MACE-MPA-0+D3(BJ) (machine-learned potential) predicts that monoclinic Nb2Re2S7Te (Pm, monoclinic) (+1.5% uniaxial strain along [010]) has a cell volume per atom of 19 Å3/atom.
DD-r2SCANH gives monoclinic C4H9NO4Se (Pc, monoclinic) (-0.8% biaxial strain in the (001) plane) a computed bandgap energy of 7.3 eV.
HSE gives SrPdIrAl5 (Imm2) a minimum optical phonon frequency ω_min at the Γ point (imaginary modes negative) of 73.67 cm-1.
TASK gives orthorhombic In2CuTiS4 (Amm2, orthorhombic) (on the lattice of In2CuMnS4) a net magnetization of 0.1 μB per atom.
rMS-RPBEl predicts that SrPtS2O (Cmcm) has a harmonic mean of the directional hole effective masses of 2.064 m_e.
GGA-PBEsol predicts that trigonal CuAuNiSn2 (P3m1, trigonal) has a formation energy from the elements of -0.2 eV/atom.
HSE06+D3 gives rhombohedral C4Cl3CoO4Si (R3, rhombohedral) a crystal density of 1.952 g/cc, a nearest-neighbor distance averaged over all atoms of 1.469 Å, an a of 10.02 Å, a c lattice constant of 8.972 Å and an avg. NN distance at the Si site (4 neighbors) of 2.105 Å.
GGA-PBEsol gives Ba4BiTe2I (I4/mmm) a minimum optical phonon frequency ω_min at the Γ point (imaginary modes negative) of 37.05 cm-1.